Task: estimate the rev-vdW-DF2 result for the reaction MoHO2Br* → MoO2Br* + H* on Mo(110) (remark: this method puts whole depositions too far uphill).
Answer: reaction energy (each species adsorbed separately) -0.15 eV

Q: What does optB88-vdW//rev-vdW-DF2 give for the elementary step CH3CH2OH* → CH3CH2O* + H* on EtCp-covered Ru(0001) (1.9 EtCp nm⁻²) (surface cell area 1.59 nm²) (remark: not checked against measurements)?
A: The reaction energy (each species adsorbed separately) is -0.74 eV.